Simulation summary

Q: What does r2SCAN meta-GGA give for an AlAu2Ti5(100) slab (#139) (10.0 Å thick)?
A: The electron work function is 4.1 eV.

Q: What does DFT (PBEsol) give for a Co4Ir2Pt(100) slab (#44) (5.2 Å thick)?
A: The electron work function is 4.8 eV.

Q: What does DFT (PBEsol) give for an AlMgY(10-10) slab (#189) (12.6 Å thick)?
A: The electron work function is 3.3 eV.

Q: What does r2SCAN meta-GGA give for a Co6Ti5Zn(001) slab (#71) (18.6 Å thick) (remark: doubtful)?
A: The electron work function is 4.5 eV.

Task: estimate the HSE06 hybrid DFT result for the (110) surface of MgLaZnIn (F-43m) (10.2 Å film).
Answer: electron work function 3.8 eV

Task: estimate the r2SCAN meta-GGA result for the (11-20) surface of Co3Pt2NiSi3 (P3m1) (7.6 Å film) (remark: doubtful).
Answer: electron work function 4.8 eV

Q: What does DFT (PBEsol) give for the (100) surface of VGe2 (I4/mmm) (8.1 Å film)?
A: The electron work function is 4.5 eV.

Task: estimate the r2SCAN meta-GGA result for a neutral tellurium monovacancy (site 2 of 3) in a sheet of Mo2SeTe3 (36-atom supercell) (remark: doubtful).
Answer: electron work function 4.6 eV